DFT results

Compound & Symmetry & System & Method & Remark & Result \\
\hline
diamond (C) & - & Mg_C–N_C pair, ground-state structure at each charge state q & DFT (r2SCAN) & - & lowest eigenvalue of the elastic dipole tensor in charge state +1, with the Fermi level at the VBM (positive for lattice expansion) 25.7 eV; intermediate principal component of the defect elastic dipole in charge state +1, Fermi energy at the valence-band maximum, positive for a defect that expands the host 25.7 eV; P_1 in the +1 charge state for E_F = E_v (elastic dipole principal values ordered P_1 ≥ P_2 ≥ P_3, positive for dilatation of the crystal) 33.8 eV \\
Si & - & Sb_Si–V_Si pair, ground-state structure at each charge state q & hybrid DFT (HSE06) & the spin is unsure & lowest eigenvalue of the elastic dipole tensor in charge state +1, with the Fermi level at the VBM (positive for lattice expansion) -13.5 eV; intermediate principal component of the defect elastic dipole in charge state +1, Fermi energy at the valence-band maximum, positive for a defect that expands the host -4.2 eV; P_1 in the +1 charge state for E_F = E_v (elastic dipole principal values ordered P_1 ≥ P_2 ≥ P_3, positive for dilatation of the crystal) 6.3 eV \\
hexagonal La2O3 & P-3m1, No. 164 & Sr_La–V_O pair, ground-state structure at each charge state q & hybrid DFT (HSE06) & not checked against measurements & lowest eigenvalue of the elastic dipole tensor in charge state -1, with the Fermi level at the VBM (positive for lattice expansion) 6.2 eV; intermediate principal component of the defect elastic dipole in charge state -1, Fermi energy at the valence-band maximum, positive for a defect that expands the host 8.5 eV; P_1 in the -1 charge state for E_F = E_v (elastic dipole principal values ordered P_1 ≥ P_2 ≥ P_3, positive for dilatation of the crystal) 9.3 eV \\
GaAs & - & As_Ga–Zn_Ga pair, ground-state structure at each charge state q & DD-r2SCAN & - & lowest eigenvalue of the elastic dipole tensor in charge state -1, with the Fermi level at the VBM (positive for lattice expansion) 1.9 eV; intermediate principal component of the defect elastic dipole in charge state -1, Fermi energy at the valence-band maximum, positive for a defect that expands the host 5.8 eV; P_1 in the -1 charge state for E_F = E_v (elastic dipole principal values ordered P_1 ≥ P_2 ≥ P_3, positive for dilatation of the crystal) 6.3 eV \\
monoclinic HfO2 & P21/c & Y on Hf's site next to interstitial H, in its lowest form at each charge & HSEsol & the supercell may bias an open shell's anisotropy; not checked against measurements & lowest eigenvalue of the elastic dipole tensor in charge state +1, with the Fermi level at the VBM (positive for lattice expansion) 3.9 eV; intermediate principal component of the defect elastic dipole in charge state +1, Fermi energy at the valence-band maximum, positive for a defect that expands the host 10.0 eV; P_1 in the +1 charge state for E_F = E_v (elastic dipole principal values ordered P_1 ≥ P_2 ≥ P_3, positive for dilatation of the crystal) 12.8 eV \\
zircon-type HfSiO4 & - & Y_Hf–H_i pair, ground-state structure at each charge state q & DD-r2SCAN & the pair may not be bound; not checked against measurements & lowest eigenvalue of the elastic dipole tensor in charge state -2, with the Fermi level at the VBM (positive for lattice expansion) 12.1 eV; intermediate principal component of the defect elastic dipole in charge state -2, Fermi energy at the valence-band maximum, positive for a defect that expands the host 19.3 eV; P_1 in the -2 charge state for E_F = E_v (elastic dipole principal values ordered P_1 ≥ P_2 ≥ P_3, positive for dilatation of the crystal) 27.1 eV \\
4H-SiC & - & B_C–Si_C pair, ground-state structure at each charge state q & DD-r2SCAN & not checked against measurements & lowest eigenvalue of the elastic dipole tensor in charge state 0 (positive for lattice expansion) 17.6 eV; intermediate eigenvalue of the elastic dipole tensor in charge state 0 (positive for lattice expansion) 33.3 eV; largest principal value of the elastic dipole tensor in charge state 0 (positive for lattice expansion) 33.9 eV \\
zircon-type ZrSiO4 & - & F_i, most stable configuration on the diffusion path & DD-r2SCAN & a rival form or path lies close; not checked against measurements & lowest eigenvalue of the elastic dipole tensor in charge state +1, with the Fermi level at the VBM (positive for lattice expansion) 3.9 eV; intermediate principal component of the defect elastic dipole in charge state +1, Fermi energy at the valence-band maximum, positive for a defect that expands the host 16.3 eV; P_1 in the +1 charge state for E_F = E_v (elastic dipole principal values ordered P_1 ≥ P_2 ≥ P_3, positive for dilatation of the crystal) 19.8 eV \\
HfZrO4 & Pc, No. 7 & Al_Zr–W_Hf pair, ordered alloy, lowest-energy configuration for each charge state & DFT (r2SCAN) & the supercell may bias an open shell's anisotropy; not checked against measurements & lowest eigenvalue of the elastic dipole tensor in charge state -1, with the Fermi level at the VBM (positive for lattice expansion) -11.9 eV; intermediate principal component of the defect elastic dipole in charge state -1, Fermi energy at the valence-band maximum, positive for a defect that expands the host -9.2 eV; P_1 in the -1 charge state for E_F = E_v (elastic dipole principal values ordered P_1 ≥ P_2 ≥ P_3, positive for dilatation of the crystal) 1.7 eV \\
cubic BAs & F-43m, No. 216 & Mn_B, ground-state structure at each charge state q & DD-r2SCAN & not checked against measurements & lowest eigenvalue of the elastic dipole tensor in charge state 0 (positive for lattice expansion) 9.0 eV; intermediate eigenvalue of the elastic dipole tensor in charge state 0 (positive for lattice expansion) 18.2 eV; largest principal value of the elastic dipole tensor in charge state 0 (positive for lattice expansion) 18.2 eV \\
wurtzite GaN & P63mc & Mn on Ga's site next to S on N's site, in its lowest form at each charge & DFT (r2SCAN) & not checked against measurements & lowest eigenvalue of the elastic dipole tensor in charge state 0 (positive for lattice expansion) 16.8 eV; intermediate eigenvalue of the elastic dipole tensor in charge state 0 (positive for lattice expansion) 19.1 eV; largest principal value of the elastic dipole tensor in charge state 0 (positive for lattice expansion) 19.7 eV \\
rutile SnO2 & P42/mnm, No. 136 & Al_Sn–Al_Sn pair, ground-state structure at each charge state q & DFT (r2SCAN) & the supercell may bias an open shell's anisotropy; not checked against measurements & lowest eigenvalue of the elastic dipole tensor in charge state -1, with the Fermi level at the VBM (positive for lattice expansion) -27.1 eV; intermediate principal component of the defect elastic dipole in charge state -1, Fermi energy at the valence-band maximum, positive for a defect that expands the host -20.4 eV; P_1 in the -1 charge state for E_F = E_v (elastic dipole principal values ordered P_1 ≥ P_2 ≥ P_3, positive for dilatation of the crystal) -14.6 eV \\
BN & F-43m, No. 216 & Pd_i, most stable configuration on the diffusion path & DFT (r2SCAN) & not checked against measurements & lowest eigenvalue of the elastic dipole tensor in charge state 0 (positive for lattice expansion) 41.7 eV; intermediate eigenvalue of the elastic dipole tensor in charge state 0 (positive for lattice expansion) 45.2 eV; largest principal value of the elastic dipole tensor in charge state 0 (positive for lattice expansion) 79.6 eV \\
MgO & - & B_Mg–Ti_Mg pair, ground-state structure at each charge state q & DFT (r2SCAN) & the supercell may bias an open shell's anisotropy; not checked against measurements & lowest eigenvalue of the elastic dipole tensor in charge state +2, with the Fermi level at the VBM (positive for lattice expansion) 3.2 eV; intermediate principal component of the defect elastic dipole in charge state +2, Fermi energy at the valence-band maximum, positive for a defect that expands the host 4.4 eV; P_1 in the +2 charge state for E_F = E_v (elastic dipole principal values ordered P_1 ≥ P_2 ≥ P_3, positive for dilatation of the crystal) 10.3 eV \\
beta-Ga2O3 & C2/m, No. 12 & Ca_Ga–Li_i pair, ground-state structure at each charge state q & DD-r2SCAN & not checked against measurements & lowest eigenvalue of the elastic dipole tensor in charge state 0 (positive for lattice expansion) 13.3 eV; intermediate eigenvalue of the elastic dipole tensor in charge state 0 (positive for lattice expansion) 23.0 eV; largest principal value of the elastic dipole tensor in charge state 0 (positive for lattice expansion) 27.8 eV \\
Si2N2O & Cmc21, No. 36 & B_Si–N_O pair, ground-state structure at each charge state q & DD-r2SCAN & the supercell may bias an open shell's anisotropy; not checked against measurements & lowest eigenvalue of the elastic dipole tensor in charge state -1, with the Fermi level at the VBM (positive for lattice expansion) -4.7 eV; intermediate principal component of the defect elastic dipole in charge state -1, Fermi energy at the valence-band maximum, positive for a defect that expands the host -3.7 eV; P_1 in the -1 charge state for E_F = E_v (elastic dipole principal values ordered P_1 ≥ P_2 ≥ P_3, positive for dilatation of the crystal) -0.5 eV \\
alpha-Al2O3 & R-3c, No. 167 & Zn_Al–Zn_Al pair, ground-state structure at each charge state q & hybrid DFT (HSE06) & the spin is unsure; the supercell may bias an open shell's anisotropy; not checked against measurements & lowest eigenvalue of the elastic dipole tensor in charge state +1, with the Fermi level at the VBM (positive for lattice expansion) 10.9 eV; intermediate principal component of the defect elastic dipole in charge state +1, Fermi energy at the valence-band maximum, positive for a defect that expands the host 13.2 eV; P_1 in the +1 charge state for E_F = E_v (elastic dipole principal values ordered P_1 ≥ P_2 ≥ P_3, positive for dilatation of the crystal) 18.8 eV \\
ZnTe & - & Al_Zn–Al_Zn pair, ground-state structure at each charge state q & DD-r2SCAN & the pair may not be bound; not checked against measurements & lowest eigenvalue of the elastic dipole tensor in charge state +2, with the Fermi level at the VBM (positive for lattice expansion) 4.7 eV; intermediate principal component of the defect elastic dipole in charge state +2, Fermi energy at the valence-band maximum, positive for a defect that expands the host 4.9 eV; P_1 in the +2 charge state for E_F = E_v (elastic dipole principal values ordered P_1 ≥ P_2 ≥ P_3, positive for dilatation of the crystal) 4.9 eV \\
monoclinic ZrO2 & - & N_O–Si_Zr pair, ground-state structure at each charge state q & DD-r2SCAN & not checked against measurements & lowest eigenvalue of the elastic dipole tensor in charge state +3, with the Fermi level at the VBM (positive for lattice expansion) -9.2 eV; intermediate principal component of the defect elastic dipole in charge state +3, Fermi energy at the valence-band maximum, positive for a defect that expands the host -1.6 eV; P_1 in the +3 charge state for E_F = E_v (elastic dipole principal values ordered P_1 ≥ P_2 ≥ P_3, positive for dilatation of the crystal) 0.1 eV \\
wurtzite AlN & P63mc & S on N's site next to a vacancy of Al, in its lowest form at each charge & DFT (r2SCAN) & not checked against measurements & lowest eigenvalue of the elastic dipole tensor in charge state -1, with the Fermi level at the VBM (positive for lattice expansion) 8.3 eV; intermediate principal component of the defect elastic dipole in charge state -1, Fermi energy at the valence-band maximum, positive for a defect that expands the host 16.0 eV; P_1 in the -1 charge state for E_F = E_v (elastic dipole principal values ordered P_1 ≥ P_2 ≥ P_3, positive for dilatation of the crystal) 19.8 eV \\
quartz (SiO2) & P3221, No. 154 & Ga_Si–K_i pair, ground-state structure at each charge state q & DFT (r2SCAN) & the supercell may bias an open shell's anisotropy; depends on the cell's size; not checked against measurements & lowest eigenvalue of the elastic dipole tensor in charge state +1, with the Fermi level at the VBM (positive for lattice expansion) 1.3 eV; intermediate principal component of the defect elastic dipole in charge state +1, Fermi energy at the valence-band maximum, positive for a defect that expands the host 10.1 eV; P_1 in the +1 charge state for E_F = E_v (elastic dipole principal values ordered P_1 ≥ P_2 ≥ P_3, positive for dilatation of the crystal) 17.5 eV \\
InP & - & P_In–Sn_In pair, ground-state structure at each charge state q & DD-r2SCAN & the pair may not be bound & lowest eigenvalue of the elastic dipole tensor in charge state +3, with the Fermi level at the VBM (positive for lattice expansion) -4.1 eV; intermediate principal component of the defect elastic dipole in charge state +3, Fermi energy at the valence-band maximum, positive for a defect that expands the host -3.7 eV; P_1 in the +3 charge state for E_F = E_v (elastic dipole principal values ordered P_1 ≥ P_2 ≥ P_3, positive for dilatation of the crystal) -3.4 eV \\
α-BeO & - & F_O–V_O pair, most stable configuration on the diffusion path & hybrid DFT (HSE06) & a rival form or path lies close; not checked against measurements & lowest eigenvalue of the elastic dipole tensor in charge state +1, with the Fermi level at the VBM (positive for lattice expansion) -2.9 eV; intermediate principal component of the defect elastic dipole in charge state +1, Fermi energy at the valence-band maximum, positive for a defect that expands the host -1.8 eV; P_1 in the +1 charge state for E_F = E_v (elastic dipole principal values ordered P_1 ≥ P_2 ≥ P_3, positive for dilatation of the crystal) 5.4 eV \\
Ge & - & C_Ge–N_Ge pair, ground-state structure at each charge state q & DD-r2SCAN & - & lowest eigenvalue of the elastic dipole tensor in charge state -1, with the Fermi level at the VBM (positive for lattice expansion) -25.3 eV; intermediate principal component of the defect elastic dipole in charge state -1, Fermi energy at the valence-band maximum, positive for a defect that expands the host -25.3 eV; P_1 in the -1 charge state for E_F = E_v (elastic dipole principal values ordered P_1 ≥ P_2 ≥ P_3, positive for dilatation of the crystal) 0.5 eV \\
ZnSe & - & V_Zn–V_Zn pair, ground-state structure at each charge state q & DD-r2SCAN & not checked against measurements & lowest eigenvalue of the elastic dipole tensor in charge state -2, with the Fermi level at the VBM (positive for lattice expansion) -10.8 eV; intermediate principal component of the defect elastic dipole in charge state -2, Fermi energy at the valence-band maximum, positive for a defect that expands the host -3.9 eV; P_1 in the -2 charge state for E_F = E_v (elastic dipole principal values ordered P_1 ≥ P_2 ≥ P_3, positive for dilatation of the crystal) -2.8 eV \\
zinc-blende AlAs & F-43m & Si on Al's site next to a vacancy of As, in its lowest form at each charge & DFT (r2SCAN) & not checked against measurements & lowest eigenvalue of the elastic dipole tensor in charge state 0 (positive for lattice expansion) -16.4 eV; intermediate eigenvalue of the elastic dipole tensor in charge state 0 (positive for lattice expansion) -16.4 eV; largest principal value of the elastic dipole tensor in charge state 0 (positive for lattice expansion) 1.0 eV \\
beta-Si3N4 & P63/m, No. 176 & Hf_Si–V_N pair, ground-state structure at each charge state q & DD-r2SCAN & not checked against measurements & lowest eigenvalue of the elastic dipole tensor in charge state +1, with the Fermi level at the VBM (positive for lattice expansion) 1.7 eV; intermediate principal component of the defect elastic dipole in charge state +1, Fermi energy at the valence-band maximum, positive for a defect that expands the host 9.8 eV; P_1 in the +1 charge state for E_F = E_v (elastic dipole principal values ordered P_1 ≥ P_2 ≥ P_3, positive for dilatation of the crystal) 14.5 eV \\